Calculated properties

| compound | symmetry | system | theory | result |
|---|---|---|---|---|
| PdSiSe3 | C2/m | interstitial Cu | r2SCAN+rVV10, against HSE06's band edges | donor level below the CBM 0.15 eV; deepest defect energy level (above the VBM or below the CBM, whichever is closer) 0.15 eV |
| GeCl2F2 | #15 | - | r2SCAN+rVV10 | enthalpy of formation -1.84 eV atom⁻¹ |